First-principles data

palladium(II) chloride, neutral palladium vacancy in a sheet, supercell of 36 atoms
functional: PBEsol
net spin moment of the cell: 2 μB
largest spin moment on one atom: 0.394 μB

copper metasilicate [Pmma, No. 51], phosphorus substituting for oxygen (2-fold site), 1/18 substitution
functional: optPBE-vdW
remark: not the ground state; doubtful: the moment doesn't fit the electron count, so bands are partly filled on this k-mesh
net spin moment of the cell: 1.503 μB
largest spin moment on one atom: 0.398 μB

SnZrRa2O6 [Fm-3m, No. 225], rubidium substituting for radium, 1/8 substitution
functional: LDA
remark: doubtful
net spin moment of the cell: 0.994 μB

CoIrRu [I4mm, No. 107], neutral antisite cobalt on the ruthenium sublattice, supercell of 27 atoms
functional: r²SCAN
remark: doubtful
net spin moment of the cell: 21.81 μB

CuAsF5 [C2/c, No. 15]
functional: LDA
net spin moment of the cell: 0.000 μB
largest spin moment on one atom: 0.000 μB

CuTi2O5 [C2/c], neutral O vacancy (2-fold site), 32-atom cell
functional: r²SCAN
net spin moment of the cell: 0.000 μB
largest spin moment on one atom: 0.607 μB

ordered Cd0.875Hg0.125S0.875Se0.125 [R3m, No. 160], neutral cadmium vacancy (site 7 of 7), supercell of 48 atoms
functional: PBEsol
remark: doubtful
net spin moment of the cell: 0.134 μB
largest spin moment on one atom: 0.068 μB

orthorhombic magnesium germanium nitride, cobalt substituting for germanium, dopant: Co, 12.5%
functional: r²SCAN
net spin moment of the cell: 5 μB
largest spin moment on one atom: 2.931 μB

B2 iron monoaluminide, molybdenum substituting for aluminum, 1/16 substitution
functional: PBEsol
remark: doubtful
net spin moment of the cell: 8.493 μB

AlGa6YN8 [P-42m, No. 111], neutral aluminum interstitial, supercell of 32 atoms
functional: r²SCAN
remark: doubtful: two programs disagree under PBEsol
net spin moment of the cell: 1 μB

ZnCu2GeTe4 [I-4, No. 82], hafnium substituting for zinc, 1/4 substitution
functional: r²SCAN
remark: doubtful
net spin moment of the cell: 0.370 μB
largest spin moment on one atom: 0.155 μB

SnMn3C [Pm-3m, No. 221], nitrogen substituting for carbon, 1/7 substitution
functional: HSE06
net spin moment of the cell: 64.63 μB
largest spin moment on one atom: 3.012 μB

strontium dialuminate [C2/c, No. 15], selenium substituting for aluminum (site 1 of 2), 1/8 substitution
functional: r2SCAN+D3(BJ)-ATM
net spin moment of the cell: 1 μB

CuTl2AsO4 [P21, No. 4], silicon substituting for arsenic, 1/4 substitution
functional: r²SCAN
net spin moment of the cell: 1 μB
largest spin moment on one atom: 0.420 μB

Ge2N2O [Cmc21, No. 36], rhenium substituting for germanium, dopant: Re, 8.33%
functional: PBEsol
net spin moment of the cell: 1 μB
largest spin moment on one atom: 0.398 μB

ilmenite-type calcium stannate, copper substituting for calcium, 1/8 substitution
functional: rev-vdW-DF2+U
net spin moment of the cell: 0.998 μB
largest spin moment on one atom: 0.515 μB